Calculated properties

PBEsol run on Bi2Ba2O7 in C2/m, biaxially strained by -1.2% in the (010) plane finished: energy difference ΔE with respect to the unstrained lattice = 1.277 meV per atom, direction-averaged in-plane stress σip (positive for tension) = -0.708 GPa
rVV10 run on P4S9 in P21/c, [100] axis strained uniaxially by -2% finished: energy difference ΔE with respect to the unstrained lattice = 0.483 meV per atom, uniaxial tensile stress (negative in compression) = -0.322 GPa
LDA run on K2NiF4-type ZrBa2O4, [001] axis strained uniaxially by +3% finished: energy difference ΔE with respect to the unstrained lattice = 7.509 meV per atom, uniaxial tensile stress (negative in compression) = 4.880 GPa
r²SCAN run on cubic perovskite AlLaO3, biaxially strained by +2% in the (001) plane finished: energy difference ΔE with respect to the unstrained lattice = 9.828 meV per atom, direction-averaged in-plane stress σip (positive for tension) = 7.279 GPa
MEAM (force field) run on Ni2Fe7 in P-3m1, +3.6% biaxial strain in (0001), no Poisson relaxation finished: energy difference ΔE with respect to the unstrained lattice = 35.47 meV per atom, direction-averaged in-plane stress σip (positive for tension) = 12.31 GPa
MACE-MPA-0 (machine-learned potential) run on Au3Mn2 in I4/mmm, +3% biaxial strain in (001), no Poisson relaxation finished: energy difference ΔE with respect to the unstrained lattice = 19.13 meV per atom, direction-averaged in-plane stress σip (positive for tension) = 5.550 GPa
r²SCAN run on Mg6SeS2Te3 in P31m, biaxially strained by +0.5% in the (0001) plane finished: energy difference ΔE with respect to the unstrained lattice = 0.311 meV per atom, direction-averaged in-plane stress σip (positive for tension) = 0.383 GPa
PBEsol run on Ni5Cu in P-6m2, +0.75% biaxial strain in the (0001) plane finished: energy difference ΔE with respect to the unstrained lattice = 1.603 meV per atom, direction-averaged in-plane stress σip (positive for tension) = 2.954 GPa
PBEsol run on GaZn3Au4Ba2 in P-4m2, +4.5% biaxial strain in (001), no Poisson relaxation (remark: doubtful) finished: energy difference ΔE with respect to the unstrained lattice = 33.17 meV per atom
SevenNet-l3i5 (machine-learned potential) run on InZn3Y4 in R-3m, +2% biaxial strain in (11-20), no Poisson relaxation finished: energy difference ΔE with respect to the unstrained lattice = 7.591 meV per atom, direction-averaged in-plane stress σip (positive for tension) = 2.409 GPa
SevenNet-0 (machine-learned potential) run on TiAg6Al5 in Cmmm, +1% biaxial strain in the (001) plane finished: energy difference ΔE with respect to the unstrained lattice = 0.730 meV per atom, direction-averaged in-plane stress σip (positive for tension) = 0.673 GPa
PET-OMat-S (machine-learned potential) run on Hf2Cr2C3 in R3m, biaxially strained by +2% in the (10-10) plane finished: energy difference ΔE with respect to the unstrained lattice = 9.898 meV per atom, direction-averaged in-plane stress σip (positive for tension) = 6.346 GPa